Computed values

Fr2AgBi [Cmcm] by r2SCAN+rVV10 => DOS effective mass md* of the conduction band 0.16 m_e, effective density of states for electrons at room temperature 1.7e+18 cm^-3, energy separation to the next conduction band 0.51 eV, hole eff. mass 2.0 m_e, mh* (DOS) 3.3 m_e, effective DOS Nv (T = 300 K) 1.5e+20 cm^-3
Ba2 Cu1 O7 Si2 [No. 113] by r2SCAN => DOS effective mass md* of the conduction band 26 m_e, effective density of states for electrons at room temperature 3.4e+21 cm^-3, E(next same-spin CB) − E(lowest CB) 2.51 eV, hole eff. mass 4.7 m_e, mh* (DOS) 9.0 m_e, effective DOS Nv (T = 300 K) 6.8e+20 cm^-3
RbRhSe2 [R-3m] by r2SCAN => DOS effective mass md* of the conduction band 1.2 m_e, effective density of states for electrons at room temperature 3.4e+19 cm^-3, energy separation to the next conduction band 1.03 eV, hole eff. mass 1.2 m_e, mh* (DOS) 5.0 m_e, effective DOS Nv (T = 300 K) 2.8e+20 cm^-3
C24H26N4O14Zn [No. 2] by r2SCAN+rVV10 => DOS effective mass md* of the conduction band 13 m_e, effective density of states for electrons at room temperature 1.2e+21 cm^-3, energy separation to the next conduction band 0.05 eV, mh* (DOS) 16 m_e, effective DOS Nv (T = 300 K) 1.5e+21 cm^-3, energy offset between the first and second valence bands 0.34 eV
C9H18N2O3S [No. 2] by r2SCAN+rVV10 => DOS effective mass md* of the conduction band 3.2 m_e, effective density of states for electrons at room temperature 1.4e+20 cm^-3, energy separation to the next conduction band 0.17 eV, hole eff. mass 37 m_e, mh* (DOS) 19 m_e, effective DOS Nv (T = 300 K) 2.1e+21 cm^-3
Ge1 K2 S1 Se2 [No. 2] by r2SCAN+rVV10 => DOS effective mass md* of the conduction band 1.7 m_e, effective density of states for electrons at room temperature 5.7e+19 cm^-3, energy separation to the next conduction band 0.52 eV, hole eff. mass 4.2 m_e, mh* (DOS) 5.6 m_e, effective DOS Nv (T = 300 K) 3.3e+20 cm^-3
B2 Mg3 O8 Pt1 [No. 12] by r2SCAN => DOS effective mass md* of the conduction band 17 m_e, effective density of states for electrons at room temperature 1.7e+21 cm^-3, energy separation to the next conduction band 0.34 eV, hole eff. mass 2.7 m_e, mh* (DOS) 4.2 m_e, effective DOS Nv (T = 300 K) 2.2e+20 cm^-3
B1 C2 F2 Li1 O4 [No. 63] by r2SCAN => DOS effective mass md* of the conduction band 11 m_e, effective density of states for electrons at room temperature 8.8e+20 cm^-3, energy separation to the next conduction band 0.05 eV, hole eff. mass 5.2 m_e, mh* (DOS) 15 m_e, effective DOS Nv (T = 300 K) 1.5e+21 cm^-3